First-principles data

1. Si–N bond scission by aqueous HF/HCl in the SiN_x model cluster Si(OH)F2-NHSiH3, 3 more waters included explicitly, 1 mol dm⁻³ etchant with its components already associated, proceeds associatively: PBE0-D3(BJ)/SMD//B3LYP-D4 (remark: this method missed its lab check; no saddle was found, so a constrained structure stands in for it) Gibbs energy of the second transition state relative to the separated reactants (Si-N breaks, 25 °C) -3.7 kJ/mol
2. aqueous Si-Br hydrolysis on post-halogen-etch Si (Si(SiH3)3-Br cluster) with H3O⁺ as the acid, associative attack at 1 molar etchant, with 2 more water molecules included explicitly: ωB97M-V/SMD//B3LYP-D4 (remark: this method missed its lab check; no saddle was found, so a constrained structure stands in for it; probably too high, as the hydronium must stay beside the bond) Gibbs energy of the second transition state relative to the separated reactants (Si-Br breaks, 25 °C) 75.9 kJ/mol
3. Si–O bond cleavage in Si(OH)F2-OSiH3 (SiO2 cluster model) by HF with H3PO4 in aqueous solution, 3 more waters included explicitly, 1 mol dm⁻³ etchant with its components already associated, proceeds associatively: LC-ωPBE-D3(BJ)/SMD//B3LYP-D4 (remark: this method missed its lab check) Gibbs energy of the second transition state relative to the separated reactants (H transfer, 25 °C) 40.5 kJ/mol, Gibbs energy of the second intermediate relative to the separated reactants (adduct, 25 °C) 38.6 kJ/mol
4. HF attack on the Si-O bond of the cluster Si(OH)3-OC2H5 representing deposited SiO2, aqueous phase, associative attack at 1 molar etchant, with 3 more water molecules included explicitly: DLPNO-CCSD(T)/CBS//B3LYP-D4 plus ωB97M-V/SMD solvation (remark: this method missed its lab check; in ωB97M-V/SMD it lies below a neighboring minimum, so is no barrier from that side) Gibbs energy of the second transition state relative to the separated reactants (2 H transfers, 25 °C) 55.6 kJ/mol
5. acid hydrolysis of the Ge–O bond in the GeO2 cluster model Ge(OH)3-OGe(OH)3 by aqueous H3O⁺, associative attack at 1 molar etchant, with 2 more water molecules included explicitly: ωB97M-V/SMD//B3LYP-D4 (remark: this method missed its lab check; in ωB97M-V/SMD it lies below a neighboring minimum, so is no barrier from that side; probably too high, as the hydronium must stay beside the bond) Gibbs energy of the second transition state relative to the separated reactants (H transfer, 25 °C) 40.0 kJ/mol, Gibbs energy of the third transition state relative to the separated reactants (Ge-O breaks and H transfer, 25 °C) 36.7 kJ/mol
6. SiF3-N(SiH3)2 + H3PO4 reaction in water (Si–N bond breaking, silicon nitride cluster model), associative attack at 1 molar etchant, with 2 more water molecules included explicitly: PBE0-D3(BJ)/SMD//B3LYP-D4 (remark: this method missed its lab check; in ωB97M-V/SMD it lies below a neighboring minimum, so is no barrier from that side) Gibbs energy of the second transition state relative to the separated reactants (H transfer, 25 °C) 18.5 kJ/mol
7. aqueous In-O scission with H2O2 as the etching species (no O-O cleavage, InF2(H2O)-OIn(OH)2(H2O) cluster for In2O3), microsolvated by 3 extra waters, 1 mol/L etchant, metal binds the entering ligand first: LC-ωPBE-D3(BJ)/SMD//B3LYP-D4 (remark: this method missed its lab check; in ωB97M-V/SMD it lies below a neighboring minimum, so is no barrier from that side; includes the metal's uptake of water; the metal may hold too few waters; forms with a further bridge, which can be much lower, were left out) Gibbs energy of the second transition state relative to the separated reactants (H transfer, 25 °C) -58.4 kJ/mol
8. water-mediated, AcOH-assisted scission of the Si–N bond in Si(OH)3–N(SiH3)2 (silicon nitride cluster model) in aqueous solution, associative attack at 1 molar etchant, with 3 more water molecules included explicitly: LC-ωPBE-D3(BJ)/SMD//B3LYP-D4 (remark: this method missed its lab check; in ωB97M-V/SMD it lies below a neighboring minimum, so is no barrier from that side) Gibbs energy of the second transition state relative to the separated reactants (Si-N breaks and H transfer, 25 °C) 45.9 kJ/mol